First-principles data

Within r2SCAN meta-GGA, CrPu2VO6 in P21/c is found to have a maximum local magnetic moment of 4.36 μB, a spontaneous magnetization of 0.91 T and an energy gain of the FM state over the most stable alternative spin configuration of -43 meV per magnetic atom.
Measurements on RbFeF3 (Pm-3m) find an ordered moment of 4.6 μB (for Fe). Measurements on RbFeF3 (phase not stated) find a saturation moment per atom of 0.103 μB (1.46 K, weak spontaneous moment). Within r2SCAN+rVV10, RbFeF3 in P4/mmm, #123 is found to have a maximum local magnetic moment of 3.40 μB, a spontaneous magnetization of 0.00 T and an energy gain of the FM state over the most stable alternative spin configuration of -72 meV per magnetic atom.
Experiment gives FeTaO4 (P42/mnm) an ordered moment of 2.96 μB (for Fe, 77 K). iron orthotantalate (FeTaO4) in I4_1md, #109 was studied in r2SCAN+U, where its maximum local magnetic moment equals 4.00 μB, its spontaneous magnetization equals 0.00 T and its energy gain of the FM state over the most stable alternative spin configuration equals -86 meV per magnetic atom.
Within r2SCAN meta-GGA, Mn5As4 in P6_3/mcm, #193 is found to have a maximum local magnetic moment of 3.89 μB, a spontaneous magnetization of 0.30 T, a Fermi-level spin polarization magnitude of 75 % and an energy gain of the FM state over the most stable alternative spin configuration of -79 meV per magnetic atom.
Within r2SCAN+U, KV3O5 in P-1 is found to have a maximum local magnetic moment of 1.49 μB, a spontaneous magnetization of 0.00 T and an energy gain of the FM state over the most stable alternative spin configuration of -34.8 meV per magnetic atom.
NiVO(OH)4·H2O in P1, #1 was studied in DFT (PBEsol), where its maximum local magnetic moment equals 1.44 μB, its spontaneous magnetization equals 0.00 T and its energy gain of the FM state over the most stable alternative spin configuration equals -50 meV per magnetic atom.
Within r2SCAN+U, Na3Fe4O7 in P1, #1 is found to have a maximum local magnetic moment of 3.69 μB, a spontaneous magnetization of 0.00 T and an energy gain of the FM state over the most stable alternative spin configuration of -226 meV per magnetic atom.
Within r2SCAN meta-GGA, Ni3FeS4 in P-3m1 is found to have a maximum local magnetic moment of 3.25 μB, a spontaneous magnetization of 0.20 T and a Fermi-level spin polarization magnitude of 97 %.
CuSnF6 in P-1, #2 was studied in DFT (PBE), where its maximum local magnetic moment equals 0.75 μB, its spontaneous magnetization equals 0.10 T and its energy gain of the FM state over the most stable alternative spin configuration equals 0.0 meV per magnetic atom.
Mn2SnSeS3 in Amm2, #38 was studied in r2SCAN meta-GGA, where its maximum local magnetic moment equals 4.33 μB, its spontaneous magnetization equals 0.00 T and its energy gain of the FM state over the most stable alternative spin configuration equals -88 meV per magnetic atom.
Within r2SCAN+U, KMn2O4 in P2_1/m, #11 is found to have a maximum local magnetic moment of 3.31 μB, a spontaneous magnetization of 0.00 T and an energy gain of the FM state over the most stable alternative spin configuration of -1 meV per magnetic atom.
Within DFT (PBE), MnHfTaO6 in P4_2nm, #102 is found to have a maximum local magnetic moment of 3.22 μB, a spontaneous magnetization of 0.00 T and an energy gain of the FM state over the most stable alternative spin configuration of -3 meV per magnetic atom.
Within r2SCAN+U, CoTeO4 in I41md is found to have a maximum local magnetic moment of 2.58 μB, a spontaneous magnetization of 0.00 T, a Fermi-level spin polarization magnitude of 0.0 % and an energy gain of the FM state over the most stable alternative spin configuration of -13 meV per magnetic atom.
Hf2Fe2SbTe in P-4m2, #115 was studied in DFT (PBE), where its maximum local magnetic moment equals 0.52 μB, its spontaneous magnetization equals 0.10 T, its Fermi-level spin polarization magnitude equals 79 % and its energy gain of the FM state over the most stable alternative spin configuration equals 3 meV per magnetic atom.
Within r2SCAN+U, Mn7Fe2O10 in P2, #3 (remark: the magnetic order is undecided) is found to have a maximum local magnetic moment of 4.03 μB, a spontaneous magnetization of 0.23 T and an energy gain of the FM state over the most stable alternative spin configuration of -201.4 meV per magnetic atom.
Within r2SCAN meta-GGA, Li2Mn3CuP3 in Pmmn, #59 is found to have a maximum local magnetic moment of 3.78 μB, a spontaneous magnetization of 0.00 T and an energy gain of the FM state over the most stable alternative spin configuration of -505 meV per magnetic atom.